Calculated properties

Crystal, Space group, Functional, Magnetic moment per atom [μB/atom]
Li2PtP, P63/mmc, GGA-PBEsol, 0.0
Mg3InSb3, #186, r²SCAN, 0.0